DFT results

BiSbTe3, nanosheet, +0.8% equibiaxial in-plane strain
functional: r2SCAN+rVV10
electron affinity (EA): 4.32 eV

W2SSe3, sheet
functional: GGA-PBE
remark: doubtful
electron affinity (EA): 3.48 eV